## CuIn2 in P4/mmm
PET-OMat-S (machine-learned potential) results
lowest zone-center optical phonon frequency (negative if imaginary): 54.29 cm⁻¹

## In2Ga2PSbAs2 in Pm, constrained to the In2Al2PSbAs2 lattice
r²SCAN results
lowest zone-center optical phonon frequency (negative if imaginary): 54.30 cm⁻¹

## MgScCuZn in F-43m
HISS results
lowest zone-center optical phonon frequency (negative if imaginary): 102.2 cm⁻¹

## Ge7STe6 in R-3m, constrained to the Sn7STe6 lattice
r²SCAN results
lowest zone-center optical phonon frequency (negative if imaginary): -172.1 cm⁻¹

## AlIn3P2AsSb in P1
HSE06 results
lowest zone-center optical phonon frequency (negative if imaginary): 62.28 cm⁻¹

## BePb2S3 in Immm
PET-OMat-S (machine-learned potential) results
lowest zone-center optical phonon frequency (negative if imaginary): -276.0 cm⁻¹

## ordered Sc0.2Ga0.8N in I-4m2
PET-OMat-S+D3(BJ) (machine-learned potential) results
lowest zone-center optical phonon frequency (negative if imaginary): 100.2 cm⁻¹
κl,avg (300 K): 74.54 W/(m K)
κL (⊥ c, 300 K): 92.22 W/(m K)
Tr(κL)/3 at 300 K with zero isotopic mass variance: 82.10 W/(m K)

## Ca2LuWO6 in C2/m, constrained to the Sr2LuWO6 lattice
r²SCAN results
lowest zone-center optical phonon frequency (negative if imaginary): 82.05 cm⁻¹

## PtAg5 in Cmmm
GGA-PBEsol results
lowest zone-center optical phonon frequency (negative if imaginary): 98.68 cm⁻¹

## AcCuSO6 in P312
SevenNet-l3i5+D3(BJ) (machine-learned potential) results
lowest zone-center optical phonon frequency (negative if imaginary): 85.70 cm⁻¹

## Hf5AlN4 in I4/m, under an applied pressure of 6 GPa
GGA-PBEsol results
lowest zone-center optical phonon frequency (negative if imaginary): 72.86 cm⁻¹

## Sr2MgSb2 in Cmc21, -1.6% uniaxial strain along [001]
r²SCAN results
lowest zone-center optical phonon frequency (negative if imaginary): 61.44 cm⁻¹

## LaIrPt in P-6m2
GAM results
lowest zone-center optical phonon frequency (negative if imaginary): 78.48 cm⁻¹

## Cd2Zn2SeTe3 in Cm, constrained to the Mg2Zn2SeTe3 lattice
GGA-PBEsol results
lowest zone-center optical phonon frequency (negative if imaginary): 29.43 cm⁻¹

## GeSb3 in R-3m
SOGGA results
remark: doubtful: it relaxed to a cell whose proportions differ from the given one's by over 8%
lowest zone-center optical phonon frequency (negative if imaginary): 21.95 cm⁻¹

## Pb4GeSn3 in Cmm2, +3.6% uniaxial strain along [001]
r²SCAN results
lowest zone-center optical phonon frequency (negative if imaginary): 13.43 cm⁻¹